Cs1 Po2 Ti1 (C2/c) by r2SCAN+rVV10 → nearest neighbours (Ti–Po) 2.75 Å, nearest neighbours (Cs–Po) 3.96 Å
Ir2 O9 Sr3 (R-3c) by DFT (r2SCAN) → nearest neighbours (Ir–O) 1.85 Å, nearest neighbours (Sr–O) 2.75 Å